Calculated properties

Calculations on the point defect Vac_Li in monoclinic Li₂HPO₃·H₂O in P2₁/c (4e (0.31, 0.16, 0.44)) with DFT-HSE06 (remark: further charges may be stable) yield a (0/1-) defect level above the top of the valence band of 1.05 eV and a (0/1-) defect level below the bottom of the conduction band of 6.87 eV.
With r²SCAN+rVV10 with HSE06 band edges, we obtain for the point defect Hᵢ in rhombohedral K₄BeP₂ in R3̄m (remark: further charges may be stable) a (1+/1-) defect level above the top of the valence band of 1.08 eV and a (1+/1-) defect level below the bottom of the conduction band of 0.81 eV.
Calculations on the point defect Vac_O in triclinic Y₃BiO₇ in P1̄ (2i site at (0.45, 0.36, 0.66)) with DD-RSH-CAM (remark: further charges may be stable) yield a (2+/0) defect level above the top of the valence band of 2.51 eV and a (2+/0) defect level below the bottom of the conduction band of 1.69 eV.
Calculations on the point defect Cl_O in monoclinic Pr₂(HPO₃)₃·H₂O in P2₁/c (4e (0.34, 0.12, 0.8)) with DD-RSH-CAM (remark: 4f levels left out) yield a (1+/1-) defect level above the top of the valence band of 6.55 eV and a (1+/1-) defect level below the bottom of the conduction band of 3.26 eV.
Calculations on the point defect Vac_O in tetragonal Mg₂CdZnO₄ in I4̄2m with r²SCAN with HSE06 band edges (remark: further charges may be stable) yield a (2+/1+) defect level above the top of the valence band of 1.53 eV, a (2+/1+) defect level below the bottom of the conduction band of 1.45 eV, a (1+/0) defect level above the top of the valence band of 1.74 eV and a (1+/0) defect level below the bottom of the conduction band of 1.25 eV.
With DD-RSH-CAM, we obtain for the point defect Li_Zn in zinc orthosilicate phase II (remark: further charges may be stable) a (0/1-) defect level above the top of the valence band of 2.39 eV and a (0/1-) defect level below the bottom of the conduction band of 4.43 eV.
Calculations on C on O's site in Ca4P6O19 in P-1 (site 2i at 0.39 0.73 0.72) with r²SCAN with HSE06 band edges yield a (1-/2-) defect level above the top of the valence band of 4.50 eV and a (1-/2-) defect level below the bottom of the conduction band of 2.93 eV.
Calculations on the point defect Cl_O in orthorhombic caesium sulphate in Pnma (4c position, (x, y, z) = (0.44, 0.25, 0.59)) with r²SCAN with HSE06 band edges yield a (1+/0) defect level above the top of the valence band of 3.09 eV, a (1+/0) defect level below the bottom of the conduction band of 3.93 eV, a (0/1-) defect level above the top of the valence band of 3.61 eV and a (0/1-) defect level below the bottom of the conduction band of 3.41 eV.
Calculations on the point defect K_Na in orthorhombic K₃Na₂SnP₃ in Cmce (Wyckoff position 8d at (0.24, 0, 0)) with r²SCAN+rVV10 with HSE06 band edges yield a (1+/0) defect level above the top of the valence band of 0.20 eV and a (1+/0) defect level below the bottom of the conduction band of 1.62 eV.
Calculations on the point defect Te_S in orthorhombic ordered MgTe₀.₇₅S₀.₂₅ in Pmn2₁ with DD-RSH-CAM (remark: further charges may be stable) yield a (2+/0) defect level above the top of the valence band of 0.13 eV and a (2+/0) defect level below the bottom of the conduction band of 3.90 eV.
With PBE0, we obtain for the Ti_Si-Hᵢ complex in beta-trisilicon tetranitride a (1+/0) defect level above the top of the valence band of 3.14 eV, a (0/1-) defect level above the top of the valence band of 3.39 eV and a (1-/2-) defect level above the top of the valence band of 4.96 eV.
Calculations on the point defect Vac_Li in orthorhombic pentalithium aluminate in Pbca (8c position, (x, y, z) = (0.14, 0.1, 0.39)) with DFT-HSE06 (remark: further charges may be stable) yield a (0/1-) defect level above the top of the valence band of 1.00 eV and a (0/1-) defect level below the bottom of the conduction band of 5.63 eV.